First-principles data

ωB97X-D3(BJ) run on the reactant complex of the gas-phase ligand exchange Cu(hfac)(vtms) + AlH3 → CuH(vtms) + AlH2(hfac), singlet; hfac: hexafluoroacetylacetonate, vtms: vinyltrimethylsilane, SiC5H12 finished: copper–oxygen distance for the bond that the reaction cleaves = 2.11 Å, MBO of the Cu–O bond that breaks in the reaction = 0.45, aluminum–hydrogen distance for the bond that the reaction cleaves = 1.67 Å, MBO of the Al–H bond that breaks in the reaction = 0.61, Cu-H internuclear distance for the bond formed in going from reactants to products = 1.65 Å, Mayer bond order of the Cu–H bond formed in the reaction = 0.39
ωB97X-D3(BJ) run on intermediate of the gas-phase ligand exchange Cu(P(CH3)3)(acac) + AlH3 → CuH(P(CH3)3) + AlH2(acac), singlet, with both the old and the new bonds; acac: acetylacetonate finished: copper–oxygen distance for the bond that the reaction cleaves = 2.01 Å, MBO of the Cu–O bond that breaks in the reaction = 0.45, aluminum–hydrogen distance for the bond that the reaction cleaves = 1.69 Å, MBO of the Al–H bond that breaks in the reaction = 0.65, Cu-H internuclear distance for the bond formed in going from reactants to products = 1.72 Å, Mayer bond order of the Cu–H bond formed in the reaction = 0.35
PBE0-D3(BJ) run on gaseous Cu(dmae), dmae: 2-dimethylaminoethoxo finished: central-atom-to-ligand Cu-O distance = 1.864 Å, central-atom-to-ligand Cu-N distance = 2.062 Å, intrinsic atomic orbital charge on the central Cu = 0.64 e, QTAIM atomic charge q(Cu) at the central atom = 0.57 e
ωB97X-D3(BJ) run on gas-phase ligand exchange Cu(dmap)2 + BH3 → CuH(dmap) + BH2OCH(CH2N(CH3)2)(CH3), dmap: 1-dimethylamino-2-propoxide finished: internuclear separation of the reacting Cu–O bond in the first reactant = 1.88 Å, MBO(Cu–O) for the reacting bond in the first reactant = 1.17, Hirshfeld charge q_Cu in reactant 1 = 0.57 e, length of the boron–hydrogen bond that reacts in the second reactant = 1.20 Å, Mayer bond order of the reacting B-H bond in the second reactant = 0.98, Hirshfeld charge on B in the second reactant = 0.18 e